Relaxed structures from a DFT study of C2H2 adsorbed on Al-terminated Ni2Al3(10-11)

They can include metastable forms and reference structures, such as a clean host or a free molecule. Learned potentials proposed many of the starting structures, and made any amorphous part.

A slab (Al60C2H2Ni30), relaxed in rev-vdW-DF2 with the first 50 atoms held:
94
Lattice="11.7163 0 0 -5.5533 10.3166 0 0 0 25" pbc="T T F"
Al 5.361 1.13 6
Al 1.908 3.193 6
Al -1.546 5.256 6
Al 6.716 7.32 6
Al 3.262 9.383 6
Al 2.685 0.572 6.107
Al 8.154 1.882 6.054
Al -0.769 2.635 6.107
Al 4.7 3.946 6.054
Al 7.493 4.698 6.107
Al 1.246 6.009 6.054
Al 4.039 6.762 6.107
Al -2.208 8.072 6.054
Al 0.585 8.825 6.107
Al 6.055 10.136 6.054
Ni 9.837 0.777 7.418
Ni 6.383 2.841 7.418
Ni 2.929 4.904 7.418
Ni -0.524 6.967 7.418
Ni -3.978 9.031 7.418
Ni 7.162 0.221 7.528
Ni 3.708 2.284 7.528
Ni 0.254 4.348 7.528
Ni -3.2 6.411 7.528
Ni 5.063 8.474 7.528
Al 2.598 0.427 8.839
Al -0.856 2.49 8.839
Al 7.407 4.553 8.839
Al 3.953 6.617 8.839
Al 0.499 8.68 8.839
Al 5.391 1.179 8.892
Al 8.184 1.932 8.946
Al 1.937 3.243 8.892
Al 4.73 3.995 8.946
Al -1.517 5.306 8.892
Al 1.276 6.059 8.946
Al 6.746 7.369 8.892
Al -2.178 8.122 8.946
Al 3.292 9.433 8.892
Al 6.085 10.185 8.946
Ni 7.074 0.074 10.257
Ni 3.62 2.138 10.257
Ni 0.166 4.201 10.257
Ni -3.287 6.264 10.257
Ni 4.975 8.328 10.257
Ni 0.945 1.582 10.366
Ni 9.207 3.645 10.366
Ni 5.753 5.708 10.366
Ni 2.299 7.771 10.366
Ni -1.155 9.835 10.366
Al 8.117 1.805 11.647
Al 4.628 3.867 11.648
Al -2.259 7.982 11.628
Al 5.997 10.039 11.619
Al 2.612 0.443 11.69
Al 7.427 4.572 11.719
Al 1.177 5.907 11.692
Al 3.954 6.619 11.711
Al 0.516 8.715 11.688
Al 5.421 1.233 11.752
Al -0.821 2.545 11.763
Al 1.948 3.264 11.831
Al -1.5 5.343 11.812
Al 6.765 7.4 11.757
Al 3.312 9.467 11.761
Ni 0.83 1.345 13.128
Ni -1.268 9.688 13.146
Ni 9.87 0.824 13.249
Ni 5.652 5.516 13.182
Ni -0.469 7.108 13.184
Ni 2.198 7.616 13.173
Ni -3.918 9.076 13.233
Ni 6.418 2.932 13.264
Ni 9.141 3.459 13.254
Ni 2.923 4.993 13.312
Al 2.678 0.598 14.442
Al 5.294 1.145 14.444
Al 7.969 1.606 14.416
Al 4.521 3.726 14.436
Al -2.305 7.852 14.416
Al 0.594 8.911 14.447
Al 5.908 9.825 14.392
Al 7.536 4.718 14.489
Al 4.093 6.815 14.46
Al 6.763 7.26 14.451
Al 3.245 9.355 14.476
Al -0.793 2.477 14.596
Al 1.881 3.122 14.578
Al -1.542 5.305 14.557
Al 1.151 5.975 14.605
C 0.359 3.481 15.878
C -0.02 4.933 15.853
H -0.205 5.423 16.827
H 0.52 3.021 16.867

A slab (Al60C2H2Ni30), relaxed in rev-vdW-DF2 with the first 50 atoms held:
94
Lattice="11.7163 0 0 -5.5533 10.3166 0 0 0 25" pbc="T T F"
Al 5.361 1.13 6
Al 1.908 3.193 6
Al -1.546 5.256 6
Al 6.716 7.32 6
Al 3.262 9.383 6
Al 2.685 0.572 6.107
Al 8.154 1.882 6.054
Al -0.769 2.635 6.107
Al 4.7 3.946 6.054
Al 7.493 4.698 6.107
Al 1.246 6.009 6.054
Al 4.039 6.762 6.107
Al -2.208 8.072 6.054
Al 0.585 8.825 6.107
Al 6.055 10.136 6.054
Ni 9.837 0.777 7.418
Ni 6.383 2.841 7.418
Ni 2.929 4.904 7.418
Ni -0.524 6.967 7.418
Ni -3.978 9.031 7.418
Ni 7.162 0.221 7.528
Ni 3.708 2.284 7.528
Ni 0.254 4.348 7.528
Ni -3.2 6.411 7.528
Ni 5.063 8.474 7.528
Al 2.598 0.427 8.839
Al -0.856 2.49 8.839
Al 7.407 4.553 8.839
Al 3.953 6.617 8.839
Al 0.499 8.68 8.839
Al 5.391 1.179 8.892
Al 8.184 1.932 8.946
Al 1.937 3.243 8.892
Al 4.73 3.995 8.946
Al -1.517 5.306 8.892
Al 1.276 6.059 8.946
Al 6.746 7.369 8.892
Al -2.178 8.122 8.946
Al 3.292 9.433 8.892
Al 6.085 10.185 8.946
Ni 7.074 0.074 10.257
Ni 3.62 2.138 10.257
Ni 0.166 4.201 10.257
Ni -3.287 6.264 10.257
Ni 4.975 8.328 10.257
Ni 0.945 1.582 10.366
Ni 9.207 3.645 10.366
Ni 5.753 5.708 10.366
Ni 2.299 7.771 10.366
Ni -1.155 9.835 10.366
Al 4.673 3.87 11.646
Al 6.001 10.076 11.646
Al 2.582 0.445 11.717
Al 8.093 1.78 11.66
Al -1.469 5.385 11.672
Al 1.219 5.917 11.654
Al 3.976 6.611 11.717
Al -2.275 8.005 11.654
Al 0.526 8.725 11.718
Al 5.401 1.227 11.753
Al -0.799 2.537 11.767
Al 1.986 3.271 11.784
Al 7.421 4.626 11.767
Al 6.747 7.426 11.784
Al 3.329 9.463 11.753
Ni 9.118 3.496 13.026
Ni 9.863 0.853 13.215
Ni 6.438 2.899 13.215
Ni -0.464 7.068 13.202
Ni 2.205 7.599 13.198
Ni -1.262 9.67 13.198
Ni 2.975 4.992 13.296
Ni -3.923 9.112 13.296
Ni 0.758 1.381 13.352
Ni 5.666 5.449 13.352
Al -1.548 5.254 14.288
Al 2.783 0.753 14.426
Al 5.491 1.058 14.442
Al 4.457 3.522 14.378
Al 4.152 6.934 14.426
Al 3.138 9.463 14.442
Al 5.797 9.72 14.377
Al 1.715 3.249 14.481
Al 1.089 5.816 14.455
Al 6.856 7.177 14.481
Al -2.303 7.842 14.455
Al 0.578 8.812 14.51
Al 8.109 1.807 14.57
Al -0.981 2.621 14.697
Al 7.582 4.506 14.697
C 9.392 2.598 16.271
C 8.198 3.312 16.271
H 9.588 1.96 17.151
H 7.543 3.182 17.151
